## BaSr3Cu4Sb4 (C2/m)
r2SCAN results
calculated bandgap energy: 0.0 eV

## Ag$_{4}$Cu (I4/mmm)
HSE06 results
calculated bandgap energy: 0.0 eV

## Ba$_{3}$La (Pm$\bar{3}$m)
HSE06 results
calculated bandgap energy: 0.0 eV

## NaPRb$_{2}$ (P6$_{3}$/mmc), +1.5% biaxial strain in the (0001) plane, other dimensions held
DD-RSH-CAM results
calculated bandgap energy: 1.1 eV